Compound & Symmetry & System & Theory & Remark & Result \\
\hline
CO₂ & #46 & - & GLLB-SC & - & directionally averaged hole effective mass (harmonic mean) 3.788 m_0 \\
ScTaO4 & I-4m2 & - & r2SCAN & - & directionally averaged hole effective mass (harmonic mean) 1.798 m_0 \\
Ga₂O₇Si₂ & #15 & - & TPSS & doubtful & directionally averaged hole effective mass (harmonic mean) 3.881 m_0 \\
marcasite-type As₂Os & - & (010) in-plane biaxial strain of +1.5% & PBEsol & - & directionally averaged hole effective mass (harmonic mean) 1.197 m_0; strain energy 9.257 meV per atom; average in-plane normal stress (+ tensile, − compressive) 5.734 GPa \\
Y2Se2Te & I-4m2 & - & mBJ & - & directionally averaged hole effective mass (harmonic mean) 1.154 m_0 \\
GeSnO4 & Cmmm & - & r2SCAN & - & directionally averaged hole effective mass (harmonic mean) 1.373 m_0; isotropic shear modulus μ (Hill approximation) 118.0 GPa; E_VRH 302.2 GPa; polycrystalline Poisson's ratio ν (Hill average) 0.281; vL (polycrystal) 7.645 km/s \\
LiO₆RbTa₂ & #25 & ε_[100] = -1%, uniaxial & SCAN & doubtful & directionally averaged hole effective mass (harmonic mean) 1.636 m_0 \\
O₉Sn₂Sr₃Zr & #65 & - & r2SCAN & doubtful & directionally averaged hole effective mass (harmonic mean) 1.164 m_0 \\
Al₄AsP₃ & #115 & - & PBE & - & directionally averaged hole effective mass (harmonic mean) 0.336 m_0; isotropic shear modulus μ (Hill approximation) 45.25 GPa; E_VRH 113.9 GPa; C11 148.2 GPa; C12 30.68 GPa \\
CdMgS₄Zn₂ & #38 & (010) in-plane biaxial strain of +3.6% & WC & - & directionally averaged hole effective mass (harmonic mean) 0.412 m_0 \\
MgCo7O8 & P3m1 & - & LDA+U & not the ground state & directionally averaged hole effective mass (harmonic mean) 0.760 m_0; maximum site-projected spin moment 2.718 Bohr magnetons \\
YSc2N3 & Cmcm & -1.5% uniaxial strain along [010] & PBE & - & directionally averaged hole effective mass (harmonic mean) 0.352 m_0; strain energy 0.781 meV per atom; uniaxial stress σ (positive in tension) -1.100 GPa \\
Mg₄SSeTe₂ & #6 & - & GLLB-SC & doubtful & directionally averaged hole effective mass (harmonic mean) 0.522 m_0 \\
ZrO2 & P42/nmc & - & PBE & doubtful & directionally averaged hole effective mass (harmonic mean) 1.512 m_0 \\
HfS₃Se₃Sn₂ & - & two-dimensional crystal & PBE & - & directionally averaged hole effective mass (harmonic mean) 0.228 m_0 \\
GaN₆Sc₂Y₃ & #156 & - & PW91 & - & directionally averaged hole effective mass (harmonic mean) 0.526 m_0 \\
InAl5P2As4 & Pmm2 & +1.2% biaxial strain in the (010) plane & r2SCAN & - & directionally averaged hole effective mass (harmonic mean) 0.274 m_0 \\
smithsonite (CO₃Zn) & - & pressurized to 5 GPa & optB88-vdW & - & directionally averaged hole effective mass (harmonic mean) 1.675 m_0 \\
Ba₂CsI₂P & #187 & - & LDA & doubtful & directionally averaged hole effective mass (harmonic mean) 1.903 m_0 \\
Al₂In₃P₅ & #119 & (001) in-plane biaxial strain of -2% & PBEsol & - & directionally averaged hole effective mass (harmonic mean) 0.232 m_0; strain energy 6.182 meV per atom; average in-plane normal stress (+ tensile, − compressive) -2.157 GPa \\
CsRbPdIBr5 & Imm2 & - & rSCAN & doubtful & directionally averaged hole effective mass (harmonic mean) 0.971 m_0 \\
ReS₄V & - & two-dimensional crystal & PBEsol & - & directionally averaged hole effective mass (harmonic mean) 1.850 m_0 \\
MoS₂Se₂W & #187 & - & LDA (VWN) & - & directionally averaged hole effective mass (harmonic mean) 0.747 m_0 \\
Rh2O3(II)-type In₂O₃ & - & - & PBE & doubtful & directionally averaged hole effective mass (harmonic mean) 2.208 m_0 \\